Pt2Se3 (R-3m, no. 166), -3% biaxial strain in the (0001) plane, other dimensions held | r2SCAN+D3(BJ) | density of states within about 0.2 eV of the Fermi level 0.249 states/eV per atom | energy relative to the unstrained cell 29.25 meV/atom | mean in-plane stress, positive in tension -8.122 GPa